Simulation summary

DFT-r2SCAN run on Ta2MoSn (space group P4/nmm, #129) finished: theoretical density = 12.62 g/cm^3, cohesive energy (E_coh) = 6.19 eV/atom, DOS(EF) = 0.568 per eV per atom
DD-r2SCANH with spin-orbit coupling run on Rb2Ti2O5 (space group P-43m, #215) finished: lowest direct band-to-band transition energy minus band gap in DD-r2SCANH = 0.13 eV
r2SCAN+rVV10 run on HfZrSe4 (space group P-3m1, #164) finished: ΔEf = -1.56 eV/atom
DFT-HSE06 run on AsO2 (space group P2_1, #4) finished: calculated minimum direct band gap = 5.41 eV, calculated band gap including spin-orbit coupling = 5.33 eV